DFT results

compound	space group	case	functional	remark	workfunction [eV]
FeRhNi2 (100) surface	I4/mmm, no. 139	3.6 Å film	PBEsol	-	4.83
AgCu	P4/nmm	(100) surface, 7.1 Å film	r2SCAN	-	4.13
InGe6Te8	R-3, no. 148	2D sheet, 2 layers	rMS-RPBEl	-	4.86
RhSn4 (010) surface	Ccce, no. 68	11.5 Å film	LDA	-	4.49
In2AlNAs2	I-4m2	(100) surface, 7.9 Å film	PBEsol	-	4.74
La3BiSe2 (10-10) surface	P-3m1, no. 164	15.2 Å film	r2SCAN+D3(BJ)-ATM	-	2.93
ZrMnRh2	Fm-3m	(110) surface, 8.9 Å film	HSE06	-	4.12
Ta5Sb4	I4/m	(001) surface, 3.5 Å film	HISS	-	4.23
SrTl3	Pm-3m	(111) surface, 11.3 Å film	PBEsol	doubtful: the cells may differ in a second way, such as a distortion that only some of them made, so their differences needn't come from the stated change	3.33
cubic Rb2PdI6 (111) surface	-	19.1 Å film	rev-vdW-DF2	doubtful	5.37
Mg8Bi (101) surface	I4/mmm, no. 139	12.1 Å film	optB86b-vdW	-	3.64
RhPt2	-	(001)-oriented film, about 12 Å thick	PBEsol	-	5.54
RuB2 (110) surface	Pmmn, no. 59	7.3 Å film	PBEsol	-	5.42
PdAgSn2	-	(11-20) film, about 10 Å thick, with Ga for the outermost Sn	optB88-vdW	-	4.43
Ni2AgSn4 (0001) surface	R-3m, no. 166	8.8 Å film	HSE06	-	4.21
DyNi2Si2 (100) surface	I4/mmm, no. 139	3.9 Å film	r2SCAN	doubtful: the cell isn't fully relaxed	4.16
Ti6TaIn5	Cmmm	(010) surface, 6.6 Å film	HSE06	-	4.41
Y5P4Sb	R-3m	(11-20) surface, 6.0 Å film	rev-vdW-DF2	-	4.03
Au2Ag3	-	(0001)-oriented film, about 12 Å thick ({111} on the underlying cubic axes), with Li for the outermost Ag	TASK	-	3.58
ThIrSi3 (100) surface	I4mm, no. 107	6.4 Å film	HSEsol	-	4.24
Ag3ZnIn3 (0001) surface	P6_3/mmc, no. 194	8.9 Å film	HSE06	-	4.12
TiIn	-	(001)-oriented film, about 10 Å thick ({10-10} on the underlying hexagonal axes)	PBEsol	doubtful: the cells may be in different spin or electronic states, so their differences needn't come from the stated change	4.74
V2Pd (100) surface	P4/nmm, no. 129	4.4 Å film	PBEsol	-	4.19
Zn3In	-	(001)-oriented film, about 8 Å thick, with Cd for the outermost In	PBEsol	-	4.31